First-principles data

At the PBE0-D3(BJ) level, the gas-phase reaction BCl2(OiPr) → BCl2 + OiPr shows a R(B-O_LG) in the reactant, LG = leaving group of 1.329 Å, a total Wiberg-Mayer bond order to the leaving ligand of 1.22, a relaxed bond force constant k_relaxed for the bond that dissociates of 697 N/m, a Bader charge of the leaving ligand in the reactant of -0.76 e and a non-ZPE-corrected dissociation energy to fragments in their unrelaxed geometries of 582 kJ/mol. According to PBE0-D3(BJ), the gas-phase reaction BCl3(OH2) → BCl3 + H2O has a R(B-O_LG) in the reactant, LG = leaving group of 1.656 Å, a total Wiberg-Mayer bond order to the leaving ligand of 0.55, a relaxed bond force constant k_relaxed for the bond that dissociates of 95 N/m, a Bader charge of the leaving ligand in the reactant of 0.05 e and a non-ZPE-corrected dissociation energy to fragments in their unrelaxed geometries of 111 kJ/mol. At the PBE0-D3(BJ) level, the gas-phase reaction BF(OH)2 → BF(OH) + OH shows a R(B-O_LG) in the reactant, LG = leaving group of 1.361 Å, a total Wiberg-Mayer bond order to the leaving ligand of 1.11, a relaxed bond force constant k_relaxed for the bond that dissociates of 636 N/m, a Bader charge of the leaving ligand in the reactant of -0.79 e and a non-ZPE-corrected dissociation energy to fragments in their unrelaxed geometries of 621 kJ/mol. According to PBE0-D3(BJ), the gas-phase reaction BMe2(OSiMe3) → BMe2 + OSiMe3 has a R(B-O_LG) in the reactant, LG = leaving group of 1.359 Å, a total Wiberg-Mayer bond order to the leaving ligand of 1.20, a relaxed bond force constant k_relaxed for the bond that dissociates of 615 N/m, a Bader charge of the leaving ligand in the reactant of -0.79 e and a non-ZPE-corrected dissociation energy to fragments in their unrelaxed geometries of 626 kJ/mol. At the PBE0-D3(BJ) level, the gas-phase reaction BMe2(OAc) → BMe2 + OAc shows a R(B-O_LG) in the reactant, LG = leaving group of 1.615 Å, a total Wiberg-Mayer bond order to the leaving ligand of 1.21, a Bader charge of the leaving ligand in the reactant of -0.78 e and a non-ZPE-corrected dissociation energy to fragments in their unrelaxed geometries of 563 kJ/mol.